Computed values

formula	symmetry	method	result
La<sub>5</sub>ScO<sub>9</sub>	P3m1, #156	DFT-PBEsol	calculated smallest direct gap 3.284 eV
YTaBr7Cl	P1	DFT-HSE06	calculated bandgap energy 2.37 eV